Calculated properties

At the RPBE//r2SCAN+rVV10 level, the etch step (*O)3Si(OH) + H2O(g) → (*O)2Si(OH)2 + *OH (H2O breaking the Si-O back bond, with a neighbouring group of the surface as the proton's relay) on α-cristobalite SiO2(101) with 4.9 NH2 per nm² (1.63 nm² cell) (remark: r2SCAN+rVV10 missed its lab check on barriers; a higher saddle may lie on the way; the surface is metastable, as it has a lower form) shows an activation energy Ea with respect to the adsorbed reactant state of 2.03 eV, a transition-state energy relative to the separated reactants of 1.77 eV and a backward activation energy Ea,b of 1.29 eV.

At the r²SCAN level, interstitial W in amorphous Si2N2O (charge state +3, EF at midgap, averaged over the lowest-energy site of each cell) (remark: not checked against measurements; a learned potential made the glass; the guest binds to a flaw of the glass in some cells) shows a solution energy referenced to bulk W of 7.26 eV and a solution energy (atomic W reference) of -0.67 eV.

At the r2SCAN on HSE06 geometries level, Cl substituting for O paired with Nb substituting for Zr in baddeleyite (zirconium oxide) (charge 0, spin 1, on the O site with 3 Zr at a mean 2.09 Å, about C1 symmetry, nucleus: O with 2 Zr at 2.04 to 2.08 Å and 1 Nb at 2.16 Å, 2.16 Å from the atom with the most spin) shows a ¹⁷O nuclear quadrupole coupling e²Qq/h of -1.85 MHz and a N↑ − N↓ in the atom's Voronoi cell of 0.057 electrons.

At the harmonic transition-state theory on r2SCAN+rVV10//rev-vdW-DF2 level, the reaction Hf(NH2)Cp2Cl* → Hf(NH2)Cp2* + Cl* on Hf/N-terminated HfN(100) (remark: the same calculation in rev-vdW-DF2 missed its lab check on barriers) shows a log10(kf/s⁻¹) at 200 °C of 10.4, a log10(kf/s⁻¹) at 300 °C of 10.7 and a log10(kf/s⁻¹) at 400 °C of 11.0.

At the ωB97M-V//r2SCAN+rVV10 with a CCSD(T) cluster correction level, the ligand transfer F* + SOCl2 → Cl* + SOFCl, which hands Cl to a top Si atom (originally bonded to 3 N and 1 F) on β-Si3N4(0001) with 6.0 F and 6.0 NH per nm² (1.50 nm² cell) (remark: not checked against measurements) shows a pre-reaction adsorption energy, negative for a bound state of -0.51 eV, a reaction energy from the separated reactants to the separated products of 0.58 eV, an energy change from the separated reactants to the products as adsorbed, desorption not included of 0.27 eV and an energy to desorb the gaseous product of 0.31 eV.

According to harmonic transition-state theory on rev-vdW-DF2, the reaction AlH(CH3)2* → AlH(CH3)* + CH3* on Al/Sc-terminated Al3Sc(111) precovered with 4.3 N(CH3)2 per nm² (lateral cell area: 1.16 nm²) (remark: this method missed its lab check on clean surfaces' barriers; the barrier may be far too high, as the path may not begin at the reactant's lowest pose; the surface itself rearranges) has a log10(kf/s⁻¹) at 200 °C of -2.1, a log10(kf/s⁻¹) at 300 °C of 0.5, a log10(kf/s⁻¹) at 400 °C of 2.3 and a log10 of the reactive sticking coefficient at 300 °C, neglecting site blocking by the layer of -5.5.

At the LAK on r2SCAN geometries level, a Ga atom (bonded to 4 O; 2.94 Å from the defect) at interstitial H (charge -1; as H on metal; nearest metals In at 1.8 Å, In at 2.0 Å, Ga at 2.7 Å, Ga at 2.9 Å and Ga at 3.0 Å) in non-crystalline In-Ga oxide of metal composition In:Ga = 1:2 (remark: such values missed their lab check; a learned potential made the glass; usually not the lowest form at this charge) shows a NQCC C_Q for Ga-71 of 15.8 MHz.

According to r²SCAN, Hf substituting for La paired with Sr substituting for La in hexagonal lanthanum(III) oxide (charge state 0, at the O site coordinated by 4 La at 2.37–2.45 Å) (remark: such values missed their lab check, which had only other elements) has an initial-state La 3d core-level shift ΔEB with respect to the perfect crystal for the atom at 5.5 Å from the defect centre of -0.22 eV.

According to r2SCAN molecular dynamics, the recoil ejection of Ga from the surface of GaN(0001) with 0.75 ML Cl (three per four top-layer Ga atoms) (outward normal kick, Ga site with 3 Ga-N and 2 Ga-Cl bonds to the surface, 2.12 Å down from the uppermost atom, 1.05 nm² surface cell at 0 K) (remark: not checked against measurements; may be off, as the trajectory didn't conserve energy well; it passes close to another atom; from the kinematics of one elastic head-on hit from behind, so not a sputtering threshold) has a minimum He ion energy needed to transfer the threshold recoil energy of 33.8 eV, a minimum Ne ion energy needed to transfer the threshold recoil energy of 9.98 eV, a minimum Ar ion energy needed to transfer the threshold recoil energy of 7.50 eV, a minimum Kr ion energy needed to transfer the threshold recoil energy of 7.01 eV, a minimum Xe ion energy needed to transfer the threshold recoil energy of 7.67 eV and a critical electron-beam energy for recoil ejection of 187 keV.

According to RPBE//rev-vdW-DF2, H2(ads) → 2 H(ads) on Al-terminated RuAl(100), Cl precoverage 5.6 nm⁻² (lateral cell area: 1.07 nm²) (remark: the search may have missed a lower arrangement of the layer) has an energy barrier for the surface reaction from the adsorbed initial state of 1.08 eV, an Ea of the reverse step, with the products adsorbed apart as the reference of 1.48 eV, an apparent activation energy relative to the gas-phase reactant of 1.09 eV and a transition-state destabilization relative to the clean surface, both energies referenced to the gas (positive = less stable) of 0.11 eV.

According to r2SCAN ΔSCF on HSE06 geometries, a Hf atom (bonded to 6 O at 1.92 to 2.32 Å; 0.2 Å into the amorphous SiO2 from the SiO2/HfO2 interface nearest the channel's upper face) in a stack of HfO2 with an interfacial layer of SiO2 on Si0.75Ge0.25(001) strained to match silicon (remark: atoms' shifts narrowly missed their lab check; one small model of the interface; the alloy is an ordered stand-in; a final state kept from drawing electrons into an empty level; the frozen core made Hf's shifts 21% too large in test molecules; includes this model's interface dipole) has a Hf 4f binding energy shift relative to the average inside the amorphous HfO2 of 0.06 eV.

At the r2SCAN+rVV10//rev-vdW-DF2 level, the elementary step CH3CH2I* → C2H5* + I* on I-covered Mo(110) with 5.3 preadsorbed I atoms per nm² (lateral cell area: 1.12 nm²) (remark: the same calculation in rev-vdW-DF2 missed its lab check on clean surfaces' barriers; any barrier to entering the layer is left out) shows an apparent activation energy relative to the gas-phase reactant of -0.17 eV.

At the r2SCAN+rVV10 with PBEsol's Born charges and ε∞ level, perovskite SrHfO3 with 2 Gd substituting for Sr and 1 Sr vacancy per 8 formula units (stress-free Pm cell, most stable ordering found, pseudocubic frame with a ≤ b ≤ c, single-domain state at 0 K, strain held fixed) (remark: not checked against measurements) shows an a-axis relative permittivity between −1 and +1 MV/cm of 26.2, a field-induced polarization along a at 1 MV/cm (stiffer sense) of 2.23 μC/cm², a stored energy density ∫E dP from 0 to 1 MV/cm along a, in the stiffer sense of 1.11 J/cm³, a dielectric polarisation induced along a by a 1 MV cm⁻¹ field in the higher-permittivity sense of 2.23 μC/cm² and an ESD at 1 MV/cm along a (softer bias polarity) of 1.12 J/cm³.

At the HSE06 level, an O vacancy near the interface of monoclinic ZrO2(001) on amorphous SiO2 (0.2 Å into the monoclinic ZrO2 from interface 1, total charge 0, reaction: the O vacancy + H2 → 2 H on its cations) (remark: one path at one site in one model; not checked against measurements) shows a forward reaction barrier of 0.70 eV, an energy of the transition state relative to the final state of 1.66 eV and an energy of reaction (final minus initial state) of -0.97 eV.

At the HISS level, P substituting for O in ZnO (zinc(II) oxide) (N↑ − N↓ equivalent to 0 μB at q = +5 and 1 μB at q = +4, higher-lying local minimum at q = +5) (remark: it has rearranged away from the named sites; the same atoms are lower as another defect; one charge is never the lowest (negative U); an unsure charge correction; from an extrapolated curve; such values missed their lab check) shows a Franck–Condon energy EFC in final charge state +4, from the ground-state geometry of initial charge state +5 of 1.26 eV and a S (q = +4, from the q = +5 geometry) of 61.

According to TASK, an H interstitial defect near the Al2SiO5–GaN(0001) interface (in a-Al2SiO5, 1.8 Å from interface 1 with the Ga face (0001) of GaN, relaxed with 1 O bond(s) at charge +1 and 1 Si bond(s) at charge -1) (remark: one site in one model; includes a wider rearrangement of the stack; the H stays a proton, with its electrons on the stack's own atoms; not converged with the cell's size; its depth differs with its charge; the same calculation in HSE06 missed its lab check) has an effective correlation energy U_eff at charge state 0 of -3.58 eV.

At the ωB97X-D3(BJ) level, the first-order saddle point on the gas-phase protolysis pathway from SiH2I2 + HBr to SiHBrI2 + H2 (singlet pathway) shows a forming-bond distance r(H–H) of 0.91 angstrom and a forming-bond H-H bond order (Mayer) of 0.45.

At the r²SCAN level, Ag substituting for Co at the coincidence interface of Si-terminated CoSi2(111) with Ta-terminated WC-type TaN(0001) (on the most strongly compressed Co site, 0.86 nm²/solute, 7:12 matched surface cells, rotated 10.9°, TaN strained by -2.2%/-2.2%) (remark: not checked against measurements; an idealized interface, with no sites tried inside the TaN; the solute relaxes over 1 Å off that site) shows an energy of the segregated solute minus that of the solute on a substitutional site in bulk CoSi2 of 0.68 eV.

According to r²SCAN, a Zn atom (neighbours O at 1.98, 2.01, 2.04, 2.12 and 2.22 Å; nearest metal In at 3.06 Å) in a-InGaZnO (In:Ga:Zn = 3:2:1) (defect-free quenched configuration #6) (remark: not checked against measurements; a learned potential made the glass) has an initial-state Zn 1s binding energy relative to the average for zinc in the defect-free film of -0.49 eV.

At the r2SCAN on HSE06 geometries level, Al substituting for Hf paired with In substituting for Hf in monoclinic hafnium dioxide (defect charge -1, electron spin 1/2, point symmetry ~C1) (remark: this charge is never the stable one) shows a net unpaired spin on all aluminum atoms combined of -0.01 electrons, a net unpaired spin on all hafnium atoms combined of -0.02 electrons, a net unpaired spin on all indium atoms combined of 0.01 electrons and a net unpaired spin on all oxygen atoms combined of 1.02 electrons.

According to r2SCAN+rVV10 on rev-vdW-DF2 geometries, an ordered monolayer of the phosphonic acid C11H23O3P (R-PO(OH)2 → RPO3H* + ½ H2, R = undec-10-enyl) on bare Au(111) (4.58 molecules per nm², 1 per cell) (remark: not checked against measurements; without the herringbone reconstruction) has a grafting energy per molecule from the vapour onto the ungrafted surface (favourable when negative) of -1.44 eV and a substrate work function before coating of 5.25 eV.

At the r²SCAN level, C substituting for Al paired with Ca substituting for Al in α-aluminium oxide (#167) (charge -3, C1 symmetry, local vibrational mode: the only one found about its light atoms) (remark: its lab check passed, but had no case like this) shows a change in harmonic wavenumber when the defect's carbon-12 atom is replaced by carbon-13 of -22.7 1/cm and a ¹⁶O → ¹⁸O isotope shift of the harmonic frequency for an O atom 1.41 Å from the defect C atom of -20.0 1/cm.

According to transition-state theory on RPBE with r2SCAN+rVV10's prefactor, a Sn monomer on W(100) (remark: the same calculation in r2SCAN+rVV10 missed its lab check on barriers; the prefactor is assumed, and may be tenfold off) has an exchange rate per path with a surface atom at 25 °C of 9.4e-15 s⁻¹, an exchange rate per path with a surface atom at 100 °C of 2.2e-09 s⁻¹, an exchange rate per path with a surface atom at 250 °C of 0.0028 s⁻¹ and an exchange rate per path with a surface atom at 400 °C of 6.8 s⁻¹.

According to HSE06+D3(BJ), a regular Sn-Al bond with added 2 H near the interface of amorphous Al2O3 on SnO(001) (within SnO, 0.7 Å from interface no. 1) (remark: one site in one model; the passivant doesn't stay bonded at the defect; the defect moves or rebonds away from this site; not checked against measurements) has a binding energy (positive if bound) relative to 2 separate atoms of interstitial H 5.3 Å into the SnO (Fermi level at the VBM of SnO) of 2.41 eV, a binding energy (positive if bound) relative to 2 separate atoms of interstitial H 5.3 Å into the SnO (Fermi level at mid-gap of SnO) of 2.41 eV and a binding energy (positive if bound) relative to 2 separate atoms of interstitial H 5.3 Å into the SnO (Fermi level at the CBM of SnO) of 2.41 eV.